Computed values

crystal; symmetry; system; theory; cell volume per atom [Å³/atom]
orthorhombic potassium cobalt selenide (K2CoSe2); Ibam, No. 72; ferromagnetic (010) sheets with alternating magnetization; GGA-PBEsol; 27
tetragonal tin silicide (SnSi3); P-4m2, No. 115; -; LDA; 23
orthorhombic Ge3C2; Imm2, No. 44; P = 8 GPa; GFN1-xTB (tight binding); 14
hexagonal copper magnesium oxide (Cu6MgO4); P63mc, No. 186; -; MACE-MPA-0 (machine-learned potential); 12
hexagonal Rh3MnB2C2; P-6m2, No. 187; -; LDA; 9
hexagonal AlBNP; P-6m2, No. 187; (0001) biaxial strain, ε = +1.5%; PET-OMat-S+D3(BJ) (machine-learned potential); 15
rhombohedral lead tin arsenide (PbSnAs2); R3m, No. 160; -; PBE+D3(BJ); 34
Ga3AlP3As; Cm; -; WC; 21